First-principles data

compound; space group; method; result
iron tin nitride (Fe7SnN2); No. 123; r2SCAN; "average Fe Bader charge 0.45 e; average Sn Bader charge -0.05 e; average N Bader charge -1.53 e"
Na3WO4F; No. 62; r2SCAN; "average Na Bader charge 0.90 e; average W Bader charge 2.91 e; average O Bader charge -1.18 e; average F Bader charge -0.89 e"
Rb2ThBr4Cl2; C2/m; r2SCAN+rVV10; "average Rb Bader charge 0.88 e; average Th Bader charge 2.48 e; average Br Bader charge -0.70 e; average Cl Bader charge -0.72 e"
MgAg3Sn2 intermetallic; No. 63; r2SCAN; "average Mg Bader charge 1.52 e; average Ag Bader charge -0.54 e; average Sn Bader charge 0.04 e"